Computed values

formula, symmetry, system, functional, formation enthalpy [eV]
Rh5NbSi, P4/mmm, "neutral rhodium-on-niobium antisite (Rh_Nb), 28-atom cell, from the pure elements", PET-OMat-S (machine-learned potential), 2.18